Computed values

[r2SCAN+rVV10] tetragonal (P42/nmc) ZrO2 with Al on 6.25% of the cation sites and compensating vacancies on 1.56% of the O sites, clamped to the polar phase's (001) plane at 0% biaxial strain, in its own lowest orientation, one quasi-random Zr30Al2O63 cell (remark: this method missed its lab check): mean static relative permittivity at constant strain = 42.2, static permittivity normal to the film at fixed strain, with its fourfold axis in the film's plane = 52.3, lowest principal static dielectric constant at constant strain = 18.9, intermediate principal value of the clamped static dielectric tensor = 48.9, largest principal static relative permittivity ε^S = 58.9
[r2SCAN] amorphous Ga-Zn-O with Ga:Zn = 2:1, Zn atom (bonded to 4 O; 3.10 Å from the defect) at an O vacancy (charge 0; the missing O was bonded to 1 Ga and 2 Zn; nearest metals Zn at 1.3 Å, Ga at 1.8 Å, Zn at 2.8 Å, Ga at 3.0 Å and Zn at 3.1 Å) (remark: not checked against measurements; a learned potential made the glass; includes a lasting rearrangement of the glass; with the core hole its sign may differ): ΔE_B(Zn 1s, initial state) with respect to the pristine-film Zn average = 0.45 eV, initial-state Zn 1s core-level binding energy shift relative to the same atom in the defect-free structure = -0.01 eV
[ωB97M-V//ωB97X-D3(BJ)] gaseous COI2, name: diiodooxocarbon: IE_v = 9.76 eV, AIE = 9.60 eV
[scalar-relativistic ωB97M-V] an isolated pair of neutral V and Pt atoms, lowest electronic state found, relative to the separate atoms (remark: not checked against measurements): pair interaction energy at an interatomic distance of 0.3 Å = 9979.0 eV, pair interaction energy at an interatomic distance of 0.35 Å = 6659.4 eV, pair interaction energy at an interatomic distance of 0.4 Å = 4542.9 eV, pair interaction energy at an interatomic distance of 0.45 Å = 3184.9 eV, pair interaction energy at an interatomic distance of 0.5 Å = 2297.9 eV, pair interaction energy at an interatomic distance of 0.6 Å = 1264.6 eV
[CCSD(T)//ωB97X-D3(BJ)] protolytic elimination of CH3CHCH2 from Ir(CH2CHCH2)(CO)3 + N2H4 to form Ir(NH2NH)(CO)3 in the gas phase (remark: the same calculation in ωB97M-V missed its lab check on transition metals' reaction enthalpies): ΔH of reaction at 298 K = 27.5 kJ/mol
[B3LYP-D4/C-PCM with no outer waters] aqueous [In(C3H4N2)2(H2O)4]³⁺, octahedral, singlet, ligand bound by 2 ring N, protonated at ring N ×2; ligand, in any protonation state: imidazole: distance from the most positive H to its bonded O atom = 0.973 angstrom, vibrational zero-point energy = 648.5 kJ/mol, co-ordination number of the indium centre = 6
[rev-vdW-DF2] elementary step WBr5* + * → WBr4* + Br* on W(110) (remark: this method missed its lab check; it probably has a faster way to split; further bonds break past the saddle): forward barrier E_a,fwd, referenced to the adsorbed reactant = 0.02 eV, E_TS relative to the gas-phase reactant = -6.13 eV
[harmonic transition-state theory on RPBE//rev-vdW-DF2] reaction Al(Me-amd)(CH3)2* → Al(CH3)2* + Me-amd* on Al-terminated θ-CuAl2(001), Me-amd: N,N'-dimethylacetamidinate: log10 k_f(200 °C) in s⁻¹ = 12.5, log10 k_f(300 °C) in s⁻¹ = 12.8, log10 k_f(400 °C) in s⁻¹ = 13.1, lg(k_rev/s⁻¹) at 300 °C, site-normalised, unit coverages = 10.1, log10 of the probability of reaction per surface impingement from the gas at 300 °C = -9.2
[LAK on r2SCAN+rVV10 geometries] 2H-WSe2 (P63/mmc) with Re on 4.17% of the W sites (6.7×10²⁰ cm⁻³), bulk layered crystal, periodic array of neutral dopants, at the undoped r2SCAN+rVV10 lattice, site symmetry mm2, no spin-orbit coupling (remark: not checked against measurements; another form is close in energy, and other methods may prefer it; one dopant per cell can't show mixed charge states): number of free carriers per dopant atom in the host bands = 0.00
[DD-RSH-CAM] B4C (Cm), interstitial Si (remark: a lower state may be missing; the guest may have taken a host atom's site; this method missed its lab check): (2+/0) thermodynamic transition level above the valence band edge = 0.99 eV, (2+/0) thermodynamic transition level below the conduction band edge = 3.03 eV, (0/-) thermodynamic transition level above the valence band edge = 2.25 eV, (0/-) thermodynamic transition level below the conduction band edge = 1.77 eV, (-/2-) thermodynamic transition level above the valence band edge = 2.80 eV, (-/2-) thermodynamic transition level below the conduction band edge = 1.21 eV
[r2SCAN-D4//ωB97X-D3(BJ)] gaseous Ru(allyl)(cod)⁺, singlet, cation of: (allyl)(1,5-cyclooctadiene)ruthenium: electronic energy difference (triplet minus singlet) = 0.32 eV
[transition-state theory on HSE06-D3(BJ)//r2SCAN+rVV10] alpha-cristobalite SiO2 (101) surface, single silanol coverage 4.9 /nm², reaction O-InMe2* + O3 → O-InMe(CH2-OOOH)* (oxidant's insertion; following O-H* + InMe3 → O-InMe2* + CH4; the grafted In is bonded to one O and one OH of the surface), 1.63 nm² supercell (remark: not checked against measurements; one determinant describes ozone poorly): log10 of the reaction rate per free site in s⁻¹ from the gas at 1 Torr and 100 °C = -4.4, log10 of the reaction rate per free site in s⁻¹ from the gas at 1 Torr and 200 °C = -3.0, log10 of the reaction rate per free site in s⁻¹ from the gas at 1 Torr and 300 °C = -2.1, log10 of the reaction rate per free site in s⁻¹ from the gas at 1 Torr and 400 °C = -1.4
[ωB97X-D3(BJ)] reactant complex of the gas-phase abstraction Mo(PhEt)2 + H → Mo(cyclo[C(CHCH3)CHCHCHCHCH])(PhEt) + H2, doublet; PhEt: ethylbenzene: entropy difference ΔS vs. free reactants (298 K, 1 bar) = -61.8 J/(mol K), Hirshfeld group charge Q of the atoms originating from the first reactant = -0.02 e, α minus β electron population on the first reactant's atoms = 0.04
[PBE0-D3(BJ) on r2SCAN+rVV10 geometries] organosilicate glass (SiCOH) in porous form (methyl:Si = 2:3, cell formula Si27C18O45H54), reaction Si-O + H2 → Si-H + H-O of one molecule with one Si-O bond, attack on Si bonded to 3 O and 1 C, cleaving one typical 1.63 Å bond to O that bridges 2 Si at 133° (remark: the glass is a bond-switching model): theoretical electronic gap of the cell at k = 0 before the gas molecule enters = 7.82 eV, theoretical cell bandgap at the Γ point with the molecule adjacent, prior to reaction = 7.85 eV, theoretical HOMO–LUMO gap of the transition-state cell at Γ = 6.78 eV, theoretical Γ-point band gap of the product supercell = 7.37 eV
[RPBE//r2SCAN+rVV10] H-covered 4H-SiC(0001), reaction SiHCl(g) + H* → SiH2Cl* (insertion in a surface bond) at a surface Si atom, 0.98 nm² cell (remark: not checked against measurements): adsorption energy prior to reaction, negative for binding = 0.01 eV, reaction energy with the separated reactants as the zero of energy, to the product = -1.26 eV
[scalar-relativistic ωB97M-V] oxygen–krypton neutral-atom pair in isolation, state: lowest found, energy reference: free atoms (remark: not checked against measurements): pair interaction energy at an interatomic distance of 0.15 Å = 9611.9 eV, pair interaction energy at an interatomic distance of 0.2 Å = 5568.9 eV, pair interaction energy at an interatomic distance of 0.25 Å = 3594.7 eV, pair interaction energy at an interatomic distance of 0.3 Å = 2384.2 eV, pair interaction energy at an interatomic distance of 0.35 Å = 1625.6 eV, pair interaction energy at an interatomic distance of 0.4 Å = 1142.3 eV